We ran HSE (33% exact exchange) defect and phase energies in mass action on GaAs, doped with 10^19.12 cm⁻³ Be, grown at 1000 °C with anion share 0.38 (remark: in holes, at the solubility limit) and found that its base-10 logarithm of the doping limit per cm³ is 20.03.
When SnS with 10% SnSe, doped with 10^19.42 cm⁻³ Li, grown at 400 °C with anion share 1 and 10^−1.5 bar of hydrogen, annealed at 400 °C is calculated with our DFT code (r2SCAN) (remark: hydrogen from H2 or its compound with the anion, whichever gives it the lower chemical potential; in holes, at the solubility limit), the base-10 logarithm of the doping limit per cm³ is 20.33.
We ran VASP (PBEsol with hybrid band edges) on zinc-doped GaSb with a dopant concentration of 10^19.95 cm⁻³, annealed at 400 °C after growth at 700 °C, an anion share of 0.7 and a hydrogen partial pressure of 10^−1 bar (remark: in holes, at the solubility limit) and found that its base-10 logarithm of the doping limit per cm³ is 20.40.
When BAs doped to 10^17.9 cm⁻³ with beryllium and grown at 700 °C with the anion chemical potential a fraction 0.9 of the way from the anion-poor to the anion-rich limit is calculated with VASP (PBEsol) (remark: in holes, at the solubility limit), the base-10 logarithm of the doping limit per cm³ is 19.44.
We ran HSE (33% exact exchange) defect energies in mass action on SnSe, doped with 10^19.36 cm⁻³ Na, grown at 500 °C with anion share 1 (remark: in holes, at the solubility limit) and found that its base-10 logarithm of the doping limit per cm³ is 19.62.
When SnO, doped with 10^18.85 cm⁻³ Na, grown at 450 °C with anion share 1 and 10^−2.5 bar of hydrogen, annealed at 275 °C is calculated with our DFT code (r2SCAN) (remark: hydrogen from H2 or its compound with the anion, whichever gives it the lower chemical potential; in holes, at the solubility limit), the base-10 logarithm of the doping limit per cm³ is 19.68.
When Be-doped (10^19 cm⁻³) GaAs alloyed with 45% AlAs and grown at 900 °C with an anion share of 0.65 is calculated with HSE (33% exact exchange) defect energies in mass action (remark: in holes, at the solubility limit), the base-10 logarithm of the doping limit per cm³ is 19.70.
When the 4H polytype of SiC containing 10^20.4 Al atoms/cm³ and 10^19.8 Ge atoms/cm³ as dopants after growth at 2200 °C with anion share 0.9 is calculated with VASP (PBEsol) (remark: in holes, at the solubility limit), the base-10 logarithm of the doping limit per cm³ is 20.69.
When BP doped to 10^20.4 cm⁻³ with beryllium and grown at 900 °C with the anion chemical potential a fraction 0.6 of the way from the anion-poor to the anion-rich limit is calculated with VASP (PBEsol) (remark: in holes, at the solubility limit), the base-10 logarithm of the doping limit per cm³ is 18.78.
We ran our DFT code (r2SCAN) on GaAs doped to 10^18.7 cm⁻³ with zinc and grown at 800 °C with the anion chemical potential a fraction 0.3 of the way from the anion-poor to the anion-rich limit (remark: in holes, at the solubility limit) and found that its base-10 logarithm of the doping limit per cm³ is 20.37.
When Si with 35% Ge, doped with 10^20.2 cm⁻³ Al, grown at 600 °C with 10^−1 bar of hydrogen, annealed at 300 °C is calculated with VASP (PBEsol with hybrid band edges) (remark: in holes, at the solubility limit), the base-10 logarithm of the doping limit per cm³ is 18.70.
We ran VASP (PBEsol with hybrid band edges) on WS2, doped with 10^19.2 cm⁻³ Nb, grown at 700 °C with anion share 0.6 (remark: in holes, at the solubility limit) and found that its base-10 logarithm of the doping limit per cm³ is 19.36.